Computed values

At the PBEsol level, Pbca Hf0.5Zr0.5O2 doped with 6.25% Sc on the cation sublattice, with 1.56% charge-compensating plus 3.12% uncompensated vacancies on the O sublattice (no applied stress, one SQS realization with cell contents Hf15Zr15Sc2O61) (remark: not checked against measurements) shows an energy above the polar orthorhombic phase (Pca2_1) of -11.0 meV per formula unit. At the r2SCAN level, HfO2 in the orthorhombic Pbcn structure with 6.25% La and 6.25% Ta substitution on the cation sublattice (no applied stress, one SQS realization with cell contents Hf28La2Ta2O64) (remark: not checked against measurements) shows an energy above the polar orthorhombic phase (Pca2_1) of 7.0 meV per formula unit. According to HSE06 on r2SCAN+rVV10 geometries, P42/nmc tetragonal ZrO2 containing 12.5% cerium on the metal sites (no applied stress, one SQS realization with cell contents Zr28Ce4O64) (remark: the same calculation in r2SCAN+rVV10 missed its lab check) has an energy above the polar orthorhombic phase (Pca2_1) of 14.8 meV per formula unit. According to LDA, tetragonal (P42/nmc) ZrO2 with Ce on 12.5% of the cation sites, with the dopants clustered on neighbouring sites (stress-free, Zr28Ce4O64 cell) (remark: the same calculation in r2SCAN+rVV10 missed its lab check) has an energy above the polar orthorhombic phase (Pca2_1) of -14.1 meV per formula unit. At the PBEsol level, tetragonal (P42/nmc) HfO2 co-doped with 3.12 at.% Y and 3.12 at.% Ta (cation basis) (no applied stress, one SQS realization with cell contents Hf30YTaO64) (remark: the same calculation in r2SCAN+rVV10 missed its lab check) shows an energy above the polar orthorhombic phase (Pca2_1) of 67.3 meV per formula unit. According to r2SCAN+rVV10, the nonpolar orthorhombic Pbcn polymorph of Hf0.5Zr0.5O2 at an Ti cation fraction of 25% (no applied stress, one SQS realization with cell contents Hf12Zr12Ti8O64) (remark: not checked against measurements) has an energy above the polar orthorhombic phase (Pca2_1) of 0.1 meV per formula unit. According to r2SCAN+rVV10, the antipolar Pbca phase of HfO2 with La and Ta substituted on 3.12% and 3.12% of the cation sites, respectively (no applied stress, one SQS realization with cell contents Hf30LaTaO64) (remark: not checked against measurements) has an energy above the polar orthorhombic phase (Pca2_1) of -20.2 meV per formula unit. According to r2SCAN, monoclinic (P21/c) Hf0.5Zr0.5O2 with Co on 3.12% of the cation sites and compensating vacancies on 1.56% of the O sites (stress-free, one quasi-random Zr16Hf15CoO63 cell) (remark: not checked against measurements) has an energy above the polar orthorhombic phase (Pca2_1) of -55.5 meV per formula unit. According to LDA, antipolar orthorhombic (Pbca) HfO2 with Te on 12.5% of the cation sites (stress-free, one quasi-random Hf28Te4O64 cell) (remark: not checked against measurements) has an energy above the polar orthorhombic phase (Pca2_1) of 0.4 meV per formula unit. According to HSE06 on r2SCAN+rVV10 geometries, P42/nmc tetragonal HfO2, Dy on 18.8% of cation sites, compensating O vacancies on 4.69% of O sites (no applied stress, one SQS realization with cell contents Hf26Dy6O61) (remark: the same calculation in r2SCAN+rVV10 missed its lab check; the polar phase is strongly distorted; the tetragonal cell is distorted, and is tetragonal only on average; nearer to cubic than to tetragonal) has an energy above the polar orthorhombic phase (Pca2_1) of -51.3 meV per formula unit. At the PBEsol level, the antipolar Pbca phase of ZrO2 with 3.12% of the cations replaced by La, another 3.12% by Ga and 1.56% of the O atoms removed for charge compensation (no applied stress, one SQS realization with cell contents Zr30LaGaO63) (remark: not checked against measurements) shows an energy above the polar orthorhombic phase (Pca2_1) of -14.2 meV per formula unit. According to LDA, tetragonal (P42/nmc) Hf0.5Zr0.5O2 co-doped with Al on 6.25% and Si on 3.12% of the cation sites, with compensating vacancies on 1.56% of the O sites (no applied stress, one SQS realization with cell contents Zr15Hf14Al2SiO63) (remark: the same calculation in r2SCAN+rVV10 missed its lab check; the polar phase is strongly distorted; the tetragonal cell is distorted, and is tetragonal only on average) has an energy above the polar orthorhombic phase (Pca2_1) of -33.4 meV per formula unit. According to r2SCAN+rVV10, antipolar orthorhombic (Pbca) Hf0.5Zr0.5O2 with Mn on 3.12% of the cation sites and compensating vacancies on 1.56% of the O sites (stress-free, one quasi-random Zr16Hf15MnO63 cell) (remark: not checked against measurements) has an energy above the polar orthorhombic phase (Pca2_1) of -13.6 meV per formula unit. According to LDA, P42/nmc Hf0.5Zr0.5O2 containing 3.12 cation% Ca, compensating O vacancies on 1.56% and further uncompensated O vacancies on 1.56% of the O sites (no applied stress, one SQS realization with cell contents Zr16Hf15CaO62) (remark: the same calculation in r2SCAN+rVV10 missed its lab check) has an energy above the polar orthorhombic phase (Pca2_1) of 17.1 meV per formula unit. According to LDA, monoclinic (P21/c) HfO2 with Al on 6.25% of the cation sites, Si on 3.12% of the cation sites and compensating vacancies on 1.56% of the O sites (stress-free, one quasi-random Hf29Al2SiO63 cell) (remark: not checked against measurements) has an energy above the polar orthorhombic phase (Pca2_1) of -31.7 meV per formula unit. According to r2SCAN+rVV10, antipolar orthorhombic Pbca Hf0.5Zr0.5O2 with an erbium cation fraction of 12.5% and a compensating oxygen-vacancy concentration of 3.12% of O sites (no applied stress, one SQS realization with cell contents Hf14Zr14Er4O62) (remark: not checked against measurements) has an energy above the polar orthorhombic phase (Pca2_1) of -2.3 meV per formula unit. At the LDA level, m-phase ZrO2 (P21/c) containing gadolinium at 12.5% and niobium at 12.5% of all cations (no applied stress, one SQS realization with cell contents Zr24Gd4Nb4O64) (remark: not checked against measurements) shows an energy above the polar orthorhombic phase (Pca2_1) of -17.6 meV per formula unit. According to r2SCAN+rVV10, V,N-codoped t-HfO2 (P42/nmc) with 12.5% V on the cation sublattice and 6.25% N on the anion sublattice (no applied stress, one SQS realization with cell contents Hf28V4O60N4) (remark: this method missed its lab check; the tetragonal cell is distorted, and is tetragonal only on average) has an energy above the polar orthorhombic phase (Pca2_1) of 5.9 meV per formula unit. At the r2SCAN level, Sr-doped monoclinic Hf0.5Zr0.5O2 (P21/c) with Sr on 6.25% of cation sites and charge-compensating vacancies on 3.12% of O sites (no applied stress, one SQS realization with cell contents Hf15Zr15Sr2O62) (remark: not checked against measurements) shows an energy above the polar orthorhombic phase (Pca2_1) of -29.2 meV per formula unit. At the PBEsol level, Ce-substituted ZrO2 (monoclinic, P21/c) with a Ce cation fraction of 6.25% (no applied stress, one SQS realization with cell contents Zr30Ce2O64) (remark: not checked against measurements) shows an energy above the polar orthorhombic phase (Pca2_1) of -39.4 meV per formula unit. According to HSE06 on r2SCAN+rVV10 geometries, antipolar orthorhombic (Pbca) ZrO2 with Si on 6.25% of the cation sites and uncompensated vacancies on 3.12% of the O sites (stress-free, one quasi-random Zr30Si2O62 cell) (remark: not checked against measurements) has an energy above the polar orthorhombic phase (Pca2_1) of 28.2 meV per formula unit. At the HSE06 on r2SCAN+rVV10 geometries level, antipolar orthorhombic (Pbca) HfO2 with Ta on 12.5% of the cation sites and compensating vacancies on 3.12% of the cation sites (stress-free, one quasi-random Hf27Ta4O64 cell) (remark: not checked against measurements) shows an energy above the polar orthorhombic phase (Pca2_1) of -15.3 meV per formula unit. According to HSE06 on r2SCAN+rVV10 geometries, non-polar orthorhombic (Pbcn) HfO2 with Bi on 6.25% of the cation sites and compensating vacancies on 1.56% of the O sites (stress-free, one quasi-random Hf30Bi2O63 cell) (remark: not checked against measurements) has an energy above the polar orthorhombic phase (Pca2_1) of 6.3 meV per formula unit. According to r2SCAN+rVV10, tetragonal (P42/nmc) HfO2 with La on 12.5% of the cation sites and Ta on 12.5% of the cation sites (stress-free, one quasi-random Hf24La4Ta4O64 cell) (remark: this method missed its lab check; the polar phase is strongly distorted; the tetragonal cell is distorted, and is tetragonal only on average) has an energy above the polar orthorhombic phase (Pca2_1) of 2.1 meV per formula unit.